r2SCAN+U run on PbMn₁₅O₁₆ (#121) finished: ρ = 4.91 g/cc, signed distance to the hull of all other phases (positive above) = 32 meV per atom
r2SCAN+U run on double perovskite Sr₂CoNbO₆ (#225) finished: ρ = 5.99 g/cc, signed distance to the hull of all other phases (positive above) = -26 meV per atom
r2SCAN run on NaIrSn₄ (#140) finished: ρ = 7.75 g/cc, signed distance to the hull of all other phases (positive above) = 64 meV per atom, E_coh = 3.72 eV atom⁻¹, DOS at the Fermi level = 0.22 per eV per atom
PBE run on Tl3CdCl5 (I4/mcm) finished: ρ = 5.29 g/cc, signed distance to the hull of all other phases (positive above) = 24 meV per atom, E_coh = 2.61 eV atom⁻¹
r2SCAN run on Eu₅Nb₄O₁₆(AsO₄) (#88) finished: ρ = 6.61 g/cc, signed distance to the hull of all other phases (positive above) = 3 meV per atom, E_coh = 6.19 eV atom⁻¹
PBE run on NbMnAs (#62) finished: ρ = 8.38 g/cc, signed distance to the hull of all other phases (positive above) = 14 meV per atom, E_coh = 5.07 eV atom⁻¹, DOS at the Fermi level = 0.70 per eV per atom
r2SCAN run on Li₂CoOSe (#26) finished: ρ = 4.52 g/cc, E_coh = 3.96 eV atom⁻¹
r2SCAN+D4 run on AsCl9 (P-1) finished: ρ = 2.22 g/cc, signed distance to the hull of all other phases (positive above) = 27 meV per atom
r2SCAN run on thorium nitride iodide (#129) finished: ρ = 7.53 g/cc, signed distance to the hull of all other phases (positive above) = -370 meV per atom, E_coh = 6.03 eV atom⁻¹
r2SCAN+rVV10 run on Cs2CuInCl6 (Imm2) finished: ρ = 4.02 g/cc, signed distance to the hull of all other phases (positive above) = 15 meV per atom, E_coh = 3.34 eV atom⁻¹
PBE run on Na2SiO3 (Cmc21) finished: ρ = 2.54 g/cc, signed distance to the hull of all other phases (positive above) = -53 meV per atom, E_coh = 5.02 eV atom⁻¹ [measured: density = 2.61 g/cm³ (298 K)]
r2SCAN run on SrBe₂F₆ (#42) finished: ρ = 3.49 g/cc, signed distance to the hull of all other phases (positive above) = 85 meV per atom, E_coh = 5.33 eV atom⁻¹
r2SCAN run on ScCuGe (#160) finished: ρ = 6.07 g/cc, signed distance to the hull of all other phases (positive above) = 25 meV per atom, E_coh = 4.62 eV atom⁻¹, DOS at the Fermi level = 0.13 per eV per atom
PBE run on Be4TeO7 (F-43m) finished: ρ = 4.08 g/cc, signed distance to the hull of all other phases (positive above) = -53 meV per atom, E_coh = 5.40 eV atom⁻¹ [measured: density = 4.2 g/cm³ (cubic, powder, measured density)]
r2SCAN run on Rb₂NaIrO₆ (#225) finished: ρ = 5.34 g/cc, E_coh = 3.80 eV atom⁻¹
r2SCAN+rVV10 run on KMnS2 (C2/c) finished: ρ = 2.56 g/cc, signed distance to the hull of all other phases (positive above) = 53 meV per atom, E_coh = 3.76 eV atom⁻¹